First-principles data

* ReMn5Pt2 (P4/mmm), -1.5% biaxial strain in the (001) plane: LDA net moment 0.31 μB/atom
* Sn7Si (P3m1), -0.75% biaxial strain in the (10-10) plane: PET-OMAD-S (machine-learned potential) volume 32.4 Å³/atom
* Na2ZnGe (Cmcm): revPBE (remark: doubtful) density of states within about 0.2 eV of the Fermi level 0.082 states/eV per atom
* Ba3DyCrS6 (R-3c): PBE volume 25.6 Å³/atom
* Ba2SbVO6 (Fm-3m): PBEsol density 6.829 g/cm³, mean distance to the nearest neighbour 2.184 Å, lattice constant a 8.085 Å, mean distance from the Sb site to its 6 nearest neighbours 2.013 Å
* MgHgZn3S5 (R3m): LAK (remark: doubtful: it includes the strain energy of another functional's geometry) energy of formation -1.00 eV/atom
* Ge7C (P3m1), +3% shear strain between [0001] and [1-100]: PBEsol mean distance to the nearest neighbour 2.279 Å, shortest distance from C to its first shell of neighbours 1.991 Å, longest distance from C to its first shell of neighbours 2.016 Å
* Mn2Os5Si4 (Pbam): PBE lattice constant a 8.272 Å, lattice constant b 9.933 Å, lattice constant c 3.731 Å
* HfZr2TaMo2 (Imm2): SevenNet-l3i5 (machine-learned potential) lowest optical phonon at the zone centre (negative if imaginary) 81.41 cm⁻¹
* AgAlPt3O8 (R3m): PBEsol mean electron mass 1.05 m_e
* NbMoO5 (Amm2): PBE density 4.638 g/cm³, mean distance to the nearest neighbour 1.906 Å, lattice constant a 3.822 Å, lattice constant b 3.851 Å, lattice constant c 13.08 Å, mean distance from the Nb site to its 6 nearest neighbours 2.051 Å
* PdNiGe2 (P21/m): PBEsol volume 14.5 Å³/atom